hexagonal FePt3 [No. 194], neutral Pt vacancy (V_Pt), 24 atoms/cell by r²SCAN → mean outward relaxation of the nearest neighbours around the defect -0.055 Å, largest displacement magnitude among host-lattice atoms 0.073 Å